Task: estimate the r2SCAN with a full core hole result for an O atom (neighbours Ga at 1.88 Å (which has 4 O), Zn at 2.02 Å (3 O), Zn at 2.06 Å (5 O), In at 2.34 Å (3 O); 2.62 Å from the defect) at an O vacancy (charge 0; the missing O was bonded to 1 In, 1 Ga and 1 Zn; nearest metals In at 1.6 Å, Ga at 1.6 Å, Zn at 2.7 Å, Zn at 3.1 Å and Ga at 3.4 Å) in amorphous InGaZnO4 (1 eV broadening, energy scale calibrated to ZnO's measured peak) (remark: such values missed their lab check; a learned potential made the glass).
Answer: oxygen K-edge XAS onset (0.25 Mb cross-section threshold) 532.41 eV, centroid energy of the O K-edge absorption spectrum between 528 and 548 eV 538.36 eV, E_peak (O K-edge XAS, peak 1 of 2) 534.0 eV and energy of the 2nd of 2 peaks in the O K-edge XANES 539.5 eV